Pb2LaNbO6 (space group I4/m)
functional: r2SCAN
reciprocal of the direction-averaged inverse hole effective mass: 0.674 m0

LiKMoO4 (space group I-4)
functional: PBEsol
remark: doubtful
reciprocal of the direction-averaged inverse hole effective mass: 5.434 m0

Rb2AcYTe2S2 (space group No. 10)
functional: r²SCAN+SOC
reciprocal of the direction-averaged inverse hole effective mass: 0.440 m0
mixing energy relative to Rb2AcYTe4 and Rb2AcYS4 in the P2/m structure: 42.28 meV atom⁻¹

CaCuTeF (space group No. 129)
functional: vdW-DF3-opt2
reciprocal of the direction-averaged inverse hole effective mass: 0.472 m0
elastic tensor component C11: 119.0 GPa
elastic tensor component C12: 32.97 GPa
elastic tensor component C13: 48.38 GPa
elastic tensor component C33: 79.21 GPa

Mg2CdZnSe4 (space group Pmm2)
functional: LDA
remark: doubtful
reciprocal of the direction-averaged inverse hole effective mass: 0.385 m0

LiCa2NTe (space group No. 123)
functional: PBEsol
remark: doubtful: the gap is so narrow that the bands may be inverted
reciprocal of the direction-averaged inverse hole effective mass: 0.303 m0

MgCd4Te5 (space group I-4m2)
functional: PBEsol
reciprocal of the direction-averaged inverse hole effective mass: 0.197 m0
G_H: 13.47 GPa
Young's modulus (Voigt–Reuss–Hill average): 36.36 GPa
elastic tensor component C11: 62.74 GPa
elastic tensor component C12: 24.35 GPa

GaBrI2 (space group No. 12)
functional: r2SCAN
remark: doubtful
reciprocal of the direction-averaged inverse hole effective mass: 1.772 m0

In3Ga2P4Sb (space group Cm)
functional: r2SCAN
reciprocal of the direction-averaged inverse hole effective mass: 0.151 m0
largest normal-mode wavenumber at the simulation cell's Brillouin-zone center: 356.1 1/cm
mixing energy relative to In5P4Sb and Ga5P4Sb in the Cm structure: 2.986 meV atom⁻¹

ordered AlP0.4Sb0.2As0.4 (space group No. 5)
functional: r²SCAN+D4
reciprocal of the direction-averaged inverse hole effective mass: 0.357 m0

LiAlS2 (lithium aluminum disulfide) (space group No. 115)
functional: PBEsol
remark: doubtful
reciprocal of the direction-averaged inverse hole effective mass: 1.163 m0

Cd3AlGa2Sb3Te3 (space group No. 8)
functional: MVS
reciprocal of the direction-averaged inverse hole effective mass: 0.222 m0

ordered In0.2Ga0.8As0.2P0.8 (space group No. 160)
functional: OFR2
reciprocal of the direction-averaged inverse hole effective mass: 0.216 m0

KLaAg2I6 (space group R3)
functional: PBEsol+D3(BJ)
remark: doubtful
reciprocal of the direction-averaged inverse hole effective mass: 0.999 m0

AsPO4 (space group No. 63)
functional: PBEsol
reciprocal of the direction-averaged inverse hole effective mass: 0.713 m0

BaSrMgMoO6 (space group No. 216)
functional: PBEsol
remark: doubtful
reciprocal of the direction-averaged inverse hole effective mass: 1.456 m0